When the gas-phase dissociative electron attachment e⁻ + Hf(MeCp)(NMe2) → Hf(NMe2) + MeCp⁻ is calculated with r2SCAN-D4//ωB97X-D3(BJ) (remark: not checked against measurements; a ground state's spin is unsure), the thermochemical threshold energy at 0 K is 2.59 eV. We ran ωB97M-V//PBE0-D3(BJ) on the gas-phase reaction AuMe(PMe3) → AuMe + PMe3 (remark: this method missed its lab check) and found that its bond dissociation enthalpy at 298 K is 190.6 kJ/mol, its Gibbs energy of reaction at 298 K and 1 bar is 147 kJ/mol, its Gibbs energy of reaction at 500 K and 1 bar is 115 kJ/mol and its Gibbs energy of reaction at 700 K and 1 bar is 84 kJ/mol. We ran transition-state theory on ωB97M-V//r2SCAN+rVV10 on the reaction HfCpCl3 → Hf(C5H5)Cl2* + Cl* (HfCpCl3 = trichloro(cyclopentadienyl)hafnium) on amorphous Ta₂O₅ surface bearing 4.7 OH groups per nm² (1.27 nm² cell, gas at 10 Pa) (remark: r2SCAN+rVV10 missed its lab check on sticking probabilities; includes a surface proton's move; one patch of a glass that a learned potential made; the saddle may be that of another motion; the slab has a lower form) and found that its log10 of the rate constant of the reaction from the adsorbed state in s⁻¹ (250 °C) is 3.8. When the reaction Rh(CH2CHCH2)3* → Rh(CH2CHCH2)2(CH2CHCH)* + H* on Rh(111) precovered with 5.7 NH per nm² (1.57 nm² cell) is calculated with harmonic transition-state theory on rev-vdW-DF2 (remark: this method missed its lab check on clean surfaces' barriers; the barrier may be too low, as DFT didn't follow the whole path; DFT didn't follow the whole path; may be too fast, as any rise to the separated fragments isn't counted), the log10 of the forward rate constant in s⁻¹ (200 °C) is 4.4, the log10 of the forward rate constant in s⁻¹ (300 °C) is 5.7 and the log10 of the forward rate constant in s⁻¹ (400 °C) is 6.7.